First-principles data

W2SSeTe2 (P3m1), neutral S-on-Se antisite, 24-atom cell, from the pure elements | rev-vdW-DF2 | formation energy -0.52 eV
Li₅AgV₂S₆Se₂ (Cm) | HSEsol | computed band gap 2.37 eV